1. gas-phase activation of HBr by Rh(Me-amd)(CO)2 to give the oxidative addition product RhH(Me-amd)Br(CO)2, Me-amd: N,N'-dimethylacetamidinate: ωB97X-D3(BJ) (remark: the path may end in a higher isomer of the product) bromine–hydrogen distance across the broken bond in the product 4.12 Å, Mayer bond order between the formerly bonded Br and H atoms in the product 0.07, length of the newly formed Rh–Br bond in the product 2.58 Å, Rh-Br Mayer BO (bond formed, product) 0.80, length of the newly formed Rh–H bond in the product 1.54 Å, Rh-H Mayer BO (bond formed, product) 0.85
2. gas-phase oxidative-addition TS for RhCl(CO)2 + HBr → RhHBrCl(CO)2, singlet PES: ωB97X-D3(BJ) Br···H separation in the bond undergoing cleavage 1.80 Å, MBO of the breaking Br–H bond 0.40, Rh-Br distance (forming bond) 2.46 Å, Mayer bond order of the incipient Rh···Br bond 0.68, Rh-H distance (forming bond) 1.61 Å, Mayer bond order of the incipient Rh···H bond 0.58